Simulation summary

According to BEEF-vdW on rev-vdW-DF2 geometries, an ordered monolayer of the carboxylic acid C9H18O2 (R-COOH → RCOO* + ½ H2, R = octyl) on adsorbate-free Pt(111) surface (remark: this kind of calculation missed its lab check) has an energetically most favorable coverage on a per-molecule basis (out of 3.75, 4.28 and 5) of 4.28 molecules/nm².

At the r2SCAN ΔSCF on r2SCAN+rVV10 geometries level, a C atom (bonded to 3 H and Al; C-Al 1.98 Å) of intact adsorbed AlMe3 on β-Si3N4(10-10) (4.5 NH2/nm², 4.5 NH/nm²) (coverage 0.76 per nm²) (remark: not checked against measurements) shows a C 1s binding energy shift relative to C bonded to 3 H and Al in gas-phase trimethylaluminum of -2.15 eV, a C 1s XPS binding energy shift due to initial-state effects, relative to C attached to 3 H and Al in trimethylaluminum (TMA) vapor of -1.31 eV and a final-state (screening) contribution to the C 1s core-level shift relative to C bonded to 3 H and Al in gaseous AlMe3 of -0.84 eV.

At the r2SCAN + Landauer transport level, the fcc Ir Σ7(321)[-111] symmetric tilt GB with O solute (substituting for Ir, 3.62 solute atoms per nm²) (remark: this method missed its lab check on pure metals' clean boundaries; may not be converged) shows an excess specific resistance relative to the clean boundary of 0.074 fΩ m², an area-specific resistance of 0.829 fΩ m², a mean reflection coefficient for electrons of 62.4 % and a Landauer–Büttiker conductance per unit area of 0.7533 ×10¹⁵ S/m².

At the RPBE//r2SCAN+rVV10 level, the reaction O-Ta(NMe2)4* + H2O → O-Ta(NMe2)3(OH)* + HNMe2 (co-reactant's ligand exchange; following O-H* + Ta(NMe2)5 → O-Ta(NMe2)4* + HNMe2; the grafted Ta is bonded to one O and one OH of the surface) on amorphous Ta2O5 with 4.7 OH groups per square nanometer (1.27 nm² cell) (remark: r2SCAN+rVV10 missed its lab check on barriers; a barrierless path may exist; one patch of a glass that a learned potential made; the path ends above the lowest product, and the step's own rise may be far lower) shows an overall energy barrier including desorption (largest rise from any state to a later one) of 0.55 eV.

According to RPBE//rev-vdW-DF2, the reaction Al(CH3)2(Cp)* → Al(CH3)(Cp)* + CH3* on Al-terminated NiAl(100) (remark: this method puts whole depositions too far uphill; an adsorbate's ring lies on the surface, and has nearly left its metal) has a reaction energy with each species adsorbed separately of -0.46 eV.

According to r2SCAN-D4/SMD//B3LYP-D4, the aqueous cleavage of the In-O bond of [In(OH)3-OSi(OH)3]⁻ (a cluster model of a silicate of In) by H2O2 (keeping its O-O bond) (3 further explicit waters, etchant at 1 mol/L, a path on which the metal first binds the new group) (remark: this method missed its lab check; the metal has fewer neighbors than in many solids, so may react far more easily than its film; the metal may hold too few waters; ωB97M-V's barriers on metals are below measured ones; forms with a further bridge, which can be much lower, were left out) has an activation free energy at 25 °C (largest rise from the reactants or any earlier minimum) of 39.5 kJ/mol and a log10(k_Eyring/s⁻¹) per bond at 25 °C with 1 mol/L etchant of 5.9.

According to r2SCAN ΔSCF on r2SCAN+rVV10 geometries, a C atom (bonded to 3 H and C; one of 8 alike) of intact adsorbed Ti(OiPr)4 on bare Ru(0001) slab (coverage 0.63 per nm²) (remark: not checked against measurements) has a core-level C 1s binding-energy shift (relative to C bonded to 3 H and C in gaseous Ti(OiPr)4, after adding the adsorbate-free surface's work function) of -0.15 eV, an initial-state part of the C 1s shift (relative to C bonded to 3 H and C in gaseous Ti(OiPr)4, after adding the adsorbate-free surface's work function) of 1.64 eV and a final-state (screening) part of the C 1s shift (relative to C bonded to 3 H and C in gaseous Ti(OiPr)4, after adding the adsorbate-free surface's work function) of -1.79 eV.

According to harmonic transition-state theory on RPBE//rev-vdW-DF2, Al(CH3CH(CH2)CH3)Cl(ads) → AlCl(ads) + CH3CH(CH2)CH3(ads) on D0₂₃ ZrAl3(110) (Al-terminated) has a log₁₀ of the forward rate constant kf (s⁻¹) at 200 °C of 5.7, a log₁₀ of the forward rate constant kf (s⁻¹) at 300 °C of 6.9, a log₁₀ of the forward rate constant kf (s⁻¹) at 400 °C of 7.7 and a log₁₀(k_−1/s⁻¹), reverse step, per site with θ = 1 for each reacting adsorbate, T = 300 °C of 9.0.

According to r2SCAN ΔSCF on r2SCAN+rVV10 geometries, an F atom (bonded to W) of intact adsorbed WF6 on clean cubic TaN(100) in a distorted geometry (coverage 0.65 per nm²) (remark: its lab check passed, but had no case like this; the thin slab distorts; the surface is metastable, as it has a lower form; a lower magnetic state wasn't used; the slab is probably too thin, so it may be 0.4 eV off; a bond of the surface opens) has a F 1s core-level binding energy relative to EF (calibrated against one experimental peak) of 683.45 eV.

At the rev-vdW-DF2 level, solid Lu(C13H28N3)(C5H5)2 (C13H28N3 has SMILES CC(C)N=C([N-]C(C)C)N(C(C)C)C(C)C) (molecular crystal, space group P21/c, 4 formula units per primitive cell, hypothetical packing copied from the Y analogue) (remark: this method missed its lab check on differences between like compounds; this functional's sublimation energies depend on the pseudopotentials) shows a static-lattice sublimation energy of 144.1 kJ/mol, a latent heat of sublimation at 298 K, estimated by subtracting 2RT from the static energy of 139.1 kJ/mol, a negative of the intermolecular lattice energy of 149.2 kJ/mol and an energy of the gas-phase optimised molecule relative to the isolated molecule in its crystal conformation of -5.1 kJ/mol.

According to transition-state theory on r2SCAN+rVV10, a single Ru adatom at a B step (with a triangular microfacet) of Ag(111) (remark: this method missed its lab check on barriers; the adatom is metastable, as it's lower once it enters or rearranges the surface) has a Γ_hop per path for step descent at 25 °C of 94 s⁻¹, a Γ_hop per path for step descent at 100 °C of 11000 s⁻¹, a Γ_hop per path for step descent at 250 °C of 2.5e+06 s⁻¹ and a Γ_hop per path for step descent at 400 °C of 5.1e+07 s⁻¹.

At the hybrid DFT (HSE06) level, V_O + H near the interface of a-HfO2 on a-Al2O3 (0.1 Å into the amorphous Al2O3 from interface 1) (remark: one site in one model; one charge is only metastable; the glass itself may hold the carrier; the passivant doesn't stay bonded at the defect; the defect moves or rebonds away from this site; a nearby site is lower; a lower state of another sort isn't counted; includes a wider rearrangement of the stack; its depth differs with its charge; this method missed its lab check) shows a +3/+2 CTL referenced to the VBM of amorphous HfO2 of 5.45 eV.